Computed values

tetragonal Zr<sub>2</sub>AuAg (I4/mmm, no. 139) by GGA-PBEsol (remark: without LO-TO splitting) → highest-frequency Γ mode without LO–TO splitting 212 cm⁻¹
BiInS3 (P21/m) by MACE-MPA-0 (machine-learned potential) → volume 26.3 Å³ per atom
PbSc2SnO6 (R3) by r²SCAN → computed min. direct gap 2.830 eV
Cs2MnCl5Br (I4mm) by HSE → magnetic moment per atom 0.33 μB/atom
rhombohedral TiMo<sub>2</sub>Si<sub>2</sub>C<sub>5</sub> (R3m, no. 160), -1% biaxial strain in the (0001) plane by HSE → volume 11.5 Å³ per atom
Ba2AgGa (R3m) by HSE → volume 42.5 Å³ per atom
triclinic ordered RhClI<sub>0.5</sub>Br<sub>1.5</sub> (P1, no. 1) by rVV10 → bulk modulus B<sub>0</sub> 25 GPa
Bi2ZrO5 (Cmc21) by PET-OMat-S (machine-learned potential) → bulk modulus B<sub>0</sub> 21 GPa
kawazulite (Bi<sub>2</sub>Te<sub>2</sub>Se), +3% uniaxial strain along [1-100] by rVV10 → E<sub>strain</sub> 4.587 meV atom⁻¹, σ<sub>uniaxial</sub> (tensile > 0) 1.448 GPa
trigonal ZrMo<sub>2</sub>SiC<sub>4</sub> (P3m1, no. 156), -1% biaxial strain in the (10-10) plane by r²SCAN → lattice constant c 10.03 angstrom, density ρ 5.847 g/cm3, mean nearest-neighbour distance 1.977 angstrom, shortest Si–neighbor distance in the first coordination shell 1.848 angstrom, longest Si bond length in the first coordination shell 2.055 angstrom, strain perpendicular to the (10-10) plane 0.946 %
Sc4Hf2AlInC2 (I4/mmm) by rSCAN (remark: doubtful: it includes the strain energy of another functional's geometry) → energy of mixing ΔE<sub>mix</sub> (reference states: Sc<sub>2</sub>HfInC and Sc<sub>2</sub>HfAlC, both in space group P4/mmm) 1.037 meV atom⁻¹
hexagonal Li<sub>3</sub>AgTe (P6<sub>3</sub>/m, no. 176) by optB88-vdW → density of states within about 0.2 eV of the Fermi energy 0.276 states/eV per atom
YSi2 (P6/mmm), +3.6% uniaxial strain along [1-100] by HISS → frequency of the lowest Γ-point optical mode (negative values denote imaginary frequencies) 105.9 cm⁻¹
TiCr5Se6 (P-31m) by PBEsol+DMFT → largest local d moment surviving at long times in the paramagnet 3.834 μ_B, largest unscreened (instantaneous) d-shell local moment 3.992 μ_B
monoclinic NaGeH (P2<sub>1</sub>/m, no. 11), on the lattice of NaSnH by AM05 → frequency of the lowest Γ-point optical mode (negative values denote imaginary frequencies) 63.03 cm⁻¹
orthorhombic ordered InTe<sub>0.5</sub>Se<sub>0.5</sub> (Ima2, no. 46) by PET-OMAD-S (machine-learned potential) → volume 28.6 Å³ per atom
Ba3SSe2 (C2/c) by PET-OMAD-S (machine-learned potential) (remark: without LO-TO splitting) → highest-frequency Γ mode without LO–TO splitting 177 cm⁻¹
Ga5Sb3N6As2 (P3m1) by HSEsol → computed energy gap 0.00 eV
monoclinic LiYCl<sub>4</sub> (C2/m, no. 12), +1% uniaxial strain along [010] by DD-r²SCANH+SOC → computed energy gap 7.13 eV
orthorhombic MgLaNO (Pmc2<sub>1</sub>, no. 26) by GGA-PBEsol → volume 16.1 Å³ per atom
O3-NiO<sub>2</sub> by DD-RSH-CAM → computed min. direct gap 3.634 eV
Hf3SSe5 (P3m1), at 2 GPa by r²SCAN+D3(BJ) → a-axis lattice constant 3.696 angstrom, lattice constant c 17.82 angstrom, density ρ 7.579 g/cm3, mean nearest-neighbour distance 2.626 angstrom, ⟨d⟩ from the Hf site to its 6 NNs 2.633 angstrom
cubic MnV<sub>4</sub>W (F-43m, no. 216) by MACE-MPA-0 (machine-learned potential) → frequency of the lowest Γ-point optical mode (negative values denote imaginary frequencies) 113.1 cm⁻¹
monoclinic Pb<sub>3</sub>CdTe<sub>4</sub> (C2/m, no. 12) by r²SCAN → electron effective mass m* 0.17 m0